Within r2SCAN-D4/SMD//B3LYP-D4, the reaction SiH₂(SiH₃)-SiH₃ + HF (Si-Si cleavage, aqueous, Si cluster model) (plus 6 explicit H2O, etchant conc. 1 M, proceeding associatively) (remark: this method missed its lab check; the change with temperature is unreliable) is found to have a decadic logarithm of the Eyring–Polanyi rate per bond in s⁻¹ at 80 °C with etchant at 1 mol dm⁻³ of -4.1.